Calculated properties

Calculations on ordered CdS0.5Se0.5 (space group P3m1, no. 156) with GGA-PBEsol yield a calculated minimum direct band gap of 0.660 eV. Calculations on Cd4Hg2SeSTe4 (space group C2, no. 5) with GGA-PBEsol yield a calculated minimum direct band gap of 0.155 eV.